{"formula": "Sc2GaTe", "sg": "Cmcm", "xc": "Boltzmann equation in r2SCAN", "Wigner coherence term as a fraction of the total lattice thermal conductivity at 300 K (r2SCAN, Boltzmann transport) [%]": 1.66, "mean relative spectral width of the phonon modes at 300 K from Boltzmann transport theory at the r²SCAN level [%]": 0.94}
{"formula": "rhombohedral Mg4HgS5", "sg": "R3m, #160", "xc": "an optimally tuned hybrid (PBE-based, with a spin-orbit correction)", "calculated Eg^dir − Eg (optimally tuned hybrid) [eV]": 0.00}
{"formula": "orthorhombic PbMg2O4", "sg": "Imma, #74", "xc": "r²SCAN", "magnetization M [μB/atom]": 0.00}
{"formula": "Ba4AlSi3", "sg": "Amm2", "xc": "r²SCAN", "bulk elastic modulus [GPa]": 30}
{"formula": "rhombohedral ZnGaPS", "sg": "R3m, #160", "case": "temperature: 300, mass of: S, mass: 19.0", "xc": "Boltzmann equation in r2SCAN, with S's mass set to 19", "average lattice thermal conductivity at 300 K (BTE, r2SCAN) with the atomic mass of one element changed [W/m·K]": 33.54, "maximum directional κL at 300 K from the r2SCAN phonon Boltzmann transport equation with one element's mass modified [W/m·K]": 34.10, "lattice thermal conductivity along the least conductive direction at 300 K (BTE, r2SCAN, one element's atomic mass modified) [W/m·K]": 32.41, "lattice thermal conductivity anisotropy κ_max/κ_min at 300 K with one element's mass changed (BTE, r2SCAN)": 1.05, "isotopically pure average lattice thermal conductivity at 300 K (r2SCAN, BTE, one element's mass changed) [W/m·K]": 36.32, "r²SCAN BTE mode-averaged phonon linewidth normalized by frequency at 300 K with mass substitution on one element [%]": 0.60}
{"formula": "insoluble anhydrite (CaSO4)", "xc": "Boltzmann equation in r2SCAN+rVV10", "Wigner coherence term as a fraction of the total lattice thermal conductivity at 300 K (r2SCAN, Boltzmann transport) [%]": 5.46, "r2SCAN Boltzmann-transport lattice thermal conductivity anisotropy (highest/lowest direction) at 300 K": 1.11, "lowest directional κL at 300 K (r2SCAN, phonon BTE) [W/m·K]": 5.72, "mean relative spectral width of the phonon modes at 300 K from Boltzmann transport theory at the r²SCAN level [%]": 2.11, "mean phonon thermal conductivity κph at 300 K calculated using r2SCAN with van der Waals corrections [W/m·K]": 5.97, "experimental value": "thermal conductivity = 4.8 W/(m K) (anhydrite, approximate value for the rock-forming mineral)"}
{"formula": "orthorhombic SnAsSe", "sg": "Pnna, #52", "xc": "AMSET (on r2SCAN's bands)", "photodiode electron mobility μn [cm2/V·s]": 107.0, "hole mobility in the photodiode [cm2/V·s]": 28.5}
{"formula": "tetragonal Nb2CrB2", "sg": "P4/mbm, #127", "xc": "r²SCAN", "plasma frequency anisotropy ωp,mid/ωp,max along the principal axes": 0.88, "solar absorptance of a flat surface [%]": 42, "light transmittance τv of a layer of thickness 10 nm under daylight illumination [%]": 18, "plasmonic quality factor −ε1/ε2 at 633 nm": 0.00, "reflectance at 633 nm [%]": 55, "reflectance difference between polarizations at 633 nm [points]": 2}
{"formula": "ZnBe2Se3", "sg": "Imm2", "xc": "HSE", "mean atomic volume [Å³/atom]": 18.9}
{"formula": "tetragonal YThCo4B4", "sg": "P4/mmm, #123", "xc": "r²SCAN", "magnetization M [μB/atom]": 0.00}
{"formula": "orthorhombic BiMg2GaN4", "sg": "Pmn21, #31", "xc": "r²SCAN", "magnetization M [μB/atom]": 0.00}
{"formula": "hexagonal NaPrPb", "sg": "P63/mmc, #194", "case": "(21-30) facet", "xc": "r²SCAN", "surface formation energy [J m-2]": 0.71}